DFT results

## Hf5O9S [P-1]
DFT (r2SCAN) results
cell volume per atom: 12 Å³/atom

## Hf3SnO8 [P2]
DFT (r2SCAN) results
calculated density: 8.91 g/cc
energy above the convex hull of competing phases: 37 meV atom⁻¹
cohesive energy: 7.05 eV/atom